Computed values

r2SCAN gives interfacial Zn in the Cu(111)/N-TaN(0001) coincidence interface (N-terminated TaN, WC structure type) (interfacial solute density of one atom per 0.66 nm², 4:3 surface cells in coincidence at 30°, TaN side strained by -0.6% and -0.6%) (remark: this method missed its lab check; an idealized interface, with no sites tried inside the TaN; the fracture surfaces are metastable) a Rice-Wang change in the work of separation per solute atom (negative if embrittling) (solute on the TaN fracture surface) of 0.20 eV and a change in the work of separation per area (solute on the TaN fracture surface) of 0.05 J/m².

r2SCAN gives the W_Si substitutional defect at the coincidence-site-lattice interface of Si-terminated CoSi2(111) with β-phase Si3N4(0001) (interfacial solute density of one atom per 0.49 nm², 4:1 surface cells in coincidence at 0°, Si3N4 side strained by -1.2% and -1.2%) (remark: this method missed its lab check; an idealized interface, with no sites tried inside the Si3N4; the fracture surfaces are metastable) a Rice-Wang change in the work of separation per solute atom (negative if embrittling) (solute on the CoSi2 fracture surface) of -0.28 eV and a change in the work of separation per area (solute on the CoSi2 fracture surface) of -0.09 J/m².